Simulation summary

- tetragonal In3AuAg12 (P4/mmm): DFT (r2SCAN) density of states within about 0.4 eV of the Fermi level 0.298 states/eV per atom
- trigonal Ga5InAsSb5 (P3m1), -1.2% uniaxial strain along [0001]: r²SCAN-L volume 28.6 Å³ per atom